Computed values

We ran DFT-PBEsol on CuSe2 (010) (space group Pnnm, no. 58) (15.3 Å film) and found that its work function φ is 5.03 eV.
We ran DFT-PBEsol on Au5CuSn6 (10-10) (space group P-3m1, no. 164) (3.7 Å film) and found that its work function φ is 4.40 eV.
When Ti4CN (100) (space group Cmmm, no. 65) (3.5 Å film) is calculated with DFT-r2SCAN, the work function φ is 3.79 eV.
We ran DFT-PBE on Se incorporated on the P sublattice (site 5 of 6) in a sheet of ordered Ge0.5Si0.5P (8.33% Se) (remark: doubtful) and found that its work function φ is 4.09 eV.
When the (0001) surface of hcp Ni (space group P63/mmc) (10.0 Å film) is calculated with DFT-PBEsol, the work function φ is 5.23 eV. Experiment gives Ni (Fm-3m) a work function of 5 eV (approximate value, photoelectric).
When CrMnTe2 (11-20) (space group P-3m1, no. 164) (6.3 Å film) is calculated with DFT-PBE, the work function φ is 4.31 eV.
We ran DFT-r2SCAN on the (100) surface of TiTaGe2Si2 (space group C2) (8.5 Å film) and found that its work function φ is 4.26 eV.
We ran DFT-PBE on a sheet of MnFeCl4 (space group C2/m) (1 layer) and found that its work function φ is 5.34 eV.
When HfMoAs4 (010) (space group Cm, no. 8) (5.0 Å film) is calculated with DFT-PBEsol, the work function φ is 4.25 eV.
We ran PW91 on the (110) surface of AgSe (space group F-43m) (10.5 Å film) and found that its work function φ is 5.86 eV.
We ran DFT-PBEsol on LuNi2B2C (100) (space group I4/mmm, no. 139) (3.4 Å film) and found that its work function φ is 4.64 eV.
When a neutral Se vacancy in a sheet of TiSSe (36-atom cell) is calculated with DFT (LDA) (remark: doubtful), the work function φ is 5.50 eV.